Simulation summary

transition-state theory on ωB97M-V//r2SCAN+rVV10 predicts that the reaction O-H* + O-GaEt2* → (O)2GaEt* + C2H6 (later ligand exchange; following O-H* + GaEt3 → O-GaEt2* + C2H6; the grafted Ga is bonded to one O and one OH of the surface) on hydroxylated wurtzite ZnO(0001) (5.6 bridging OH nm⁻²) (A = 1.08 nm² per surface cell) (remark: r2SCAN+rVV10 missed its lab check on barriers; may be largely strain; the polar slab has an unscreened field) has a log10 k (k in s⁻¹) at 100 °C of -6.8, a log10 k (k in s⁻¹) at 200 °C of -2.7, a log10 k (k in s⁻¹) at 300 °C of 0.0 and a log10 k (k in s⁻¹) at 400 °C of 1.9.
transition-state theory on rev-vdW-DF2//r2SCAN+rVV10 gives the etch step (*O)2Si(OH)2 + HF(g) + H2O(g) → (*O)2SiF(OH) + H2O(g) + H2O(g) (HF replacing OH, with H2O as the proton's relay) on α-quartz SiO2(0001) with 9.7 geminal silanols per nm² (1.44 nm² cell) (remark: r2SCAN+rVV10 missed its lab check on barriers; the products lie above the transition state) a lg(k/s⁻¹) at 25 °C, reactant already adsorbed of -2.3, a lg(k/s⁻¹) at 250 °C, reactant already adsorbed of 3.3 and a lg(k/s⁻¹) at 600 °C, reactant already adsorbed of 6.2.
transition-state theory on rev-vdW-DF2//r2SCAN+rVV10 gives the etch step *RuO2F + *F → RuO2F2(g) (the Ru is an adatom, and takes F from the terrace) on Ru(0001) with 1.0×10¹⁴ F/cm² on its terrace (surface area of 1.01 nm² per cell) (remark: not checked against measurements; a higher saddle may lie on the way; the products lie above the transition state) a log10 k for crossing the barrier at 25 °C (k in s⁻¹) of 6.9, a log10 k for crossing the barrier at 250 °C (k in s⁻¹) of 9.5 and a log10 k for crossing the barrier at 600 °C (k in s⁻¹) of 10.9.
transition-state theory on ωB97M-V//r2SCAN+rVV10 predicts that the reaction O-H* + O-Sn(NMe2)3* → (O)2Sn(NMe2)2* + HNMe2 (later ligand exchange; following O-H* + Sn(NMe2)4 → O-Sn(NMe2)3* + HNMe2; the grafted Sn is bonded to one O and one OH of the surface) on hydroxylated β-Ga2O3(010), with 5.8 terminal OH and 5.8 bridging OH per nm² (1.37 nm² cell) (remark: r2SCAN+rVV10 missed its lab check on barriers; a higher saddle may lie on the way; the products lie above the transition state) has a log10 k (s⁻¹) for barrier crossing from the initial state of the path, 100 °C of 8.9, a log10 k (s⁻¹) for barrier crossing from the initial state of the path, 200 °C of 9.7, a log10 k (s⁻¹) for barrier crossing from the initial state of the path, 300 °C of 10.1 and a log10 k (s⁻¹) for barrier crossing from the initial state of the path, 400 °C of 10.5.
transition-state theory on ωB97M-V//r2SCAN+rVV10 predicts that the reaction SnCl4(g) + H* → SnCl3* + HCl(g) (exchange with a surface group; the two bonds swap partners) at a surface Ge atom next to Ge on H-passivated Si(001)-(2×1) (A = 2.36 nm² per surface cell) (remark: not checked against measurements; other bonds change too) has a common logarithm of the rate constant in s⁻¹ for the adsorbed reactant to cross the barrier at 800 °C of 7.0 and a common logarithm of the rate constant in s⁻¹ for the adsorbed reactant to cross the barrier at 1000 °C of 8.0.
transition-state theory on rev-vdW-DF2//r2SCAN+rVV10 predicts that the reaction Br* + H* → HBr(g) (recombinative desorption) at two neighbouring rebonded atoms at a step's foot (Si-Br and Si-H) on otherwise Cl-terminated Si(001)-(2×1) with rebonded SB steps (A = 4.73 nm² per surface cell) (remark: r2SCAN+rVV10 missed its lab check on barriers; the products lie above the transition state; the saddle may be that of another motion) has a log10 k (k in s⁻¹) at 400 °C of -5.5, a log10 k (k in s⁻¹) at 600 °C of -1.0, a log10 k (k in s⁻¹) at 800 °C of 1.8 and a log10 k (k in s⁻¹) at 1000 °C of 3.7.
transition-state theory on RPBE//r2SCAN+rVV10 predicts that the reaction BH2* → BH* + H* (decomposition of an adsorbed fragment; the group's H moves to a surface Ge atom that is three or more bonds from its site, and its B atom bonds to a surface Ge atom that is two bonds from its site) at the two atoms of one dimer (Ge-BH2 and Ge-H) on otherwise clean Ge(001)-(2×1) surface (A = 2.56 nm² per surface cell) (remark: r2SCAN+rVV10 missed its lab check on barriers; a state with two lone dangling bonds may have a lower, spin-polarized form; the surface rearranged as it relaxed) has a log10 k (k in s⁻¹) at 300 °C of -2.8, a log10 k (k in s⁻¹) at 400 °C of -0.4 and a log10 k (k in s⁻¹) at 500 °C of 1.4.
transition-state theory on ωB97M-V//r2SCAN+rVV10 gives the reaction O-H* + Si2Cl6 → O-Si(SiCl3)Cl2* + HCl (first ligand exchange; SiCl3 = trichlorosilyl) on hydroxyl-terminated α-Al₂O₃(0001), 15.3 bridging OH per nm² (A = 1.37 nm² per surface cell) (remark: r2SCAN+rVV10 missed its lab check on barriers; a more strongly bound state lies off this path) a common logarithm of the rate constant in s⁻¹ for the adsorbed reactant to cross the barrier at 100 °C of 2.1, a common logarithm of the rate constant in s⁻¹ for the adsorbed reactant to cross the barrier at 200 °C of 4.2, a common logarithm of the rate constant in s⁻¹ for the adsorbed reactant to cross the barrier at 300 °C of 5.6 and a common logarithm of the rate constant in s⁻¹ for the adsorbed reactant to cross the barrier at 400 °C of 6.6.